Simulation summary

vdW-DF3-opt2 gives KSb5S8 [Pc] a lattice constant a of 8.210 Å, a lattice constant b of 19.391 Å, a lattice constant c of 11.957 Å and a cell angle β of 131.53 degrees.